Computed values

arsenopyrite-type RhP2 (space group P21/c), (100) surface, 5.3 Å film / HISS (remark: doubtful) / work function 5.19 eV
Au2PdMg4 (0001) surface (space group R-3m), t_film = 21.9 Å / r2SCAN+SOC / work function 3.41 eV
Ir8W (001) surface (space group I4/mmm), t_film = 5.8 Å / vdW-DF3-opt1 / work function 5.49 eV
PtCo2 (110) surface (space group I4/mmm), t_film = 7.4 Å / PBEsol / work function 5.16 eV
Ni2YMgSi2 (10-10) surface (space group P-3m1), t_film = 13.9 Å / r2SCAN+rVV10 / work function 4.76 eV
Ag3Cu2 (space group I4/mmm), (110) surface, 4.0 Å film / r2SCAN+D4 / work function 4.49 eV
Al4Pd5Ta (110) surface (space group P4/mmm), t_film = 4.2 Å / optPBE-vdW (remark: doubtful) / work function 4.70 eV
RuB, (11-20) slab, ca. 7 Å thick, outermost ruthenium exchanged for osmium / LDA / work function 5.21 eV
Zn2Cu4Y3 (110) surface (space group C2/m), t_film = 11.6 Å / BEEF-vdW / work function 3.70 eV
USiS (100) surface (space group P4/nmm), t_film = 3.7 Å / LDA / work function 4.70 eV
YRu2GeSi (space group I4mm), (100) surface, 6.2 Å film / optB88-vdW / work function 4.56 eV
SnPd7P2 (110) surface (space group Fmmm), t_film = 7.9 Å / r2SCAN / work function 4.66 eV